Computed values

Q: What does DFT-r2SCAN give for MgF2 [Pa-3]?
A: The crystal density is 3.44 g/cc, the ΔE vs. competing phases is 57 meV atom⁻¹ and the cohesive energy Ec is 4.93 eV per atom.
As measured, MgF2 (P42/mnm) has a cohesive energy of 352 kcal/mol. As measured, MgF2 (sellaite, P42/mnm) has a density of 3.18 g/cm³.

Task: estimate the DFT-PBEsol result for TiVH4 [R-3m, rhombohedral].
Answer: crystal density 4.39 g/cc, ΔE vs. competing phases 11 meV atom⁻¹ and total DOS at the Fermi energy 0.47 per eV per atom

Q: What does DFT-r2SCAN give for Fe5Si2B [I4/mcm, tetragonal]?
A: The crystal density is 6.85 g/cc, the ΔE vs. competing phases is 45 meV atom⁻¹, the cohesive energy Ec is 5.08 eV per atom and the total DOS at the Fermi energy is 0.71 per eV per atom.

Q: What does DFT-r2SCAN give for YPd4Al8 [I4/mmm]?
A: The crystal density is 5.82 g/cc, the ΔE vs. competing phases is 38 meV atom⁻¹, the cohesive energy Ec is 4.54 eV per atom and the total DOS at the Fermi energy is 0.25 per eV per atom.

Q: What does DFT-r2SCAN give for Ta6Co16Si7 G phase?
A: The crystal density is 10.74 g/cc, the ΔE vs. competing phases is -30 meV atom⁻¹, the cohesive energy Ec is 5.86 eV per atom and the total DOS at the Fermi energy is 0.70 per eV per atom.

Task: estimate the r²SCAN+U result for Cu3MgV4O14 [P1, triclinic].
Answer: crystal density 3.64 g/cc and ΔE vs. competing phases 4 meV atom⁻¹

Task: estimate the DFT-r2SCAN result for Ca2YSe3 [P-3m1, trigonal].
Answer: crystal density 4.47 g/cc, ΔE vs. competing phases 11 meV atom⁻¹ and total DOS at the Fermi energy 0.23 per eV per atom

Q: What does DFT-r2SCAN give for AgMgGaSe3 [Cm, monoclinic]?
A: The crystal density is 4.78 g/cc, the ΔE vs. competing phases is 29 meV atom⁻¹ and the cohesive energy Ec is 3.32 eV per atom.

Task: estimate the DFT-r2SCAN result for MgAu2SnS4 [P2, monoclinic].
Answer: crystal density 5.75 g/cc, ΔE vs. competing phases 105 meV atom⁻¹ and cohesive energy Ec 3.50 eV per atom

Q: What does DFT-r2SCAN give for Sc6As5Te [C2/m]?
A: The crystal density is 5.02 g/cc, the ΔE vs. competing phases is 14 meV atom⁻¹, the cohesive energy Ec is 4.97 eV per atom and the total DOS at the Fermi energy is 0.20 per eV per atom.

Task: estimate the DFT-r2SCAN result for Ba3Sc2O5Cl2 [I4/mmm, tetragonal].
Answer: crystal density 4.96 g/cc, ΔE vs. competing phases -16 meV atom⁻¹ and cohesive energy Ec 5.95 eV per atom

Q: What does DFT-r2SCAN give for CaMgSn2O6 [P4/mmm, tetragonal]?
A: The crystal density is 5.16 g/cc, the ΔE vs. competing phases is 422 meV atom⁻¹ and the cohesive energy Ec is 4.70 eV per atom.

Task: estimate the vdW-DF3-opt2 result for CdI2-type titanium(IV) telluride.
Answer: crystal density 6.38 g/cc, ΔE vs. competing phases -28 meV atom⁻¹ and total DOS at the Fermi energy 0.51 per eV per atom
Experiment gives it a density of 6.34 g/cm³ (hexagonal).

Q: What does DFT-r2SCAN give for Ni7Ge4 [Imm2, orthorhombic]?
A: The crystal density is 8.80 g/cc, the ΔE vs. competing phases is 26 meV atom⁻¹, the cohesive energy Ec is 4.61 eV per atom and the total DOS at the Fermi energy is 0.52 per eV per atom.

Q: What does DFT-r2SCAN give for ordered SrBr1.6Cl0.4 [P4/n, tetragonal]?
A: The crystal density is 4.09 g/cc, the ΔE vs. competing phases is -3 meV atom⁻¹ and the cohesive energy Ec is 4.00 eV per atom.

Q: What does DFT-r2SCAN give for BaMg2RhH8 [P42/mmc, tetragonal]?
A: The crystal density is 3.74 g/cc, the ΔE vs. competing phases is 4 meV atom⁻¹, the cohesive energy Ec is 2.92 eV per atom and the total DOS at the Fermi energy is 0.11 per eV per atom.

Q: What does DFT-PBEsol give for magnesium chromite [Fd-3m, cubic]?
A: The crystal density is 4.48 g/cc and the ΔE vs. competing phases is -14 meV atom⁻¹.
In experiments on MgCr2O4 (Fd-3m), the density is 4.43 g/cm³ (spinel, calculated X-ray density).

Task: estimate the r²SCAN+rVV10 result for Na6OTe2 [Fm-3m, cubic].
Answer: crystal density 3.11 g/cc, ΔE vs. competing phases 62 meV atom⁻¹ and cohesive energy Ec 2.76 eV per atom

Q: What does DFT-r2SCAN give for CsBeAsO4 [Pna21, orthorhombic]?
A: The crystal density is 4.34 g/cc, the ΔE vs. competing phases is -50 meV atom⁻¹ and the cohesive energy Ec is 4.77 eV per atom.

Q: What does r²SCAN+rVV10 give for NaSnSbTe3 [P3m1]?
A: The crystal density is 5.68 g/cc, the ΔE vs. competing phases is 0 meV atom⁻¹ and the cohesive energy Ec is 2.93 eV per atom.

Task: estimate the r²SCAN+rVV10 result for AlSiS [R-3m].
Answer: crystal density 2.25 g/cc, ΔE vs. competing phases 24 meV atom⁻¹ and cohesive energy Ec 4.56 eV per atom

Q: What does r²SCAN+rVV10 give for SmTl [P4/mmm, tetragonal]?
A: The crystal density is 10.62 g/cc, the ΔE vs. competing phases is -19 meV atom⁻¹ and the total DOS at the Fermi energy is 0.58 per eV per atom.

Q: What does DFT-r2SCAN give for SrCo4As12 [Im-3]?
A: The crystal density is 7.01 g/cc, the ΔE vs. competing phases is 50 meV atom⁻¹, the cohesive energy Ec is 3.58 eV per atom and the total DOS at the Fermi energy is 0.33 per eV per atom.

Q: What does DFT-r2SCAN give for TbTiSi [P4/nmm, tetragonal]?
A: The crystal density is 6.26 g/cc, the ΔE vs. competing phases is -33 meV atom⁻¹ and the total DOS at the Fermi energy is 0.41 per eV per atom.

Task: estimate the r²SCAN+rVV10 result for Cd4MnTe5 [I-4, tetragonal].
Answer: crystal density 5.60 g/cc, ΔE vs. competing phases 7 meV atom⁻¹ and cohesive energy Ec 2.65 eV per atom

Task: estimate the DFT-r2SCAN result for Mn3CoP4 [Pm, monoclinic].
Answer: crystal density 5.96 g/cc, ΔE vs. competing phases 26 meV atom⁻¹, cohesive energy Ec 4.04 eV per atom and total DOS at the Fermi energy 0.23 per eV per atom

Q: What does DFT-r2SCAN give for caesium metaborate [R-3c, rhombohedral]?
A: The crystal density is 3.86 g/cc, the ΔE vs. competing phases is -54 meV atom⁻¹ and the cohesive energy Ec is 5.57 eV per atom.
As measured, CsBO2 (cubic) has a density of 3.7 g/cm³ (approximate).

Q: What does r²SCAN+rVV10 give for Zr3NbSe8 [R-3m, rhombohedral]?
A: The crystal density is 5.46 g/cc, the ΔE vs. competing phases is 51 meV atom⁻¹, the cohesive energy Ec is 5.24 eV per atom and the total DOS at the Fermi energy is 0.25 per eV per atom.

Task: estimate the r²SCAN+rVV10 result for huntite CaMg3(CO3)4.
Answer: crystal density 2.92 g/cc, ΔE vs. competing phases 6 meV atom⁻¹ and cohesive energy Ec 5.94 eV per atom
When it is measured, the density is 2.875 g/cm³ (huntite, X-ray density from cell).

Task: estimate the DFT-r2SCAN result for As16S17 [P1, triclinic].
Answer: crystal density 3.07 g/cc, ΔE vs. competing phases 20 meV atom⁻¹ and cohesive energy Ec 3.06 eV per atom

Q: What does DFT-HSE06 give for PbZr2O2 [I4/mmm, tetragonal]?
A: The crystal density is 8.678 g/cc and the ΔE vs. competing phases is 138 meV atom⁻¹.

Q: What does DFT-r2SCAN give for monteponite (cadmium monoxide)?
A: The crystal density is 8.18 g/cc and the cohesive energy Ec is 3.21 eV per atom.
In the lab, it shows a density of 8.15 g/cm³ (rock-salt) and a cohesive energy of 3.1916 eV per atom (cubic, 0 K).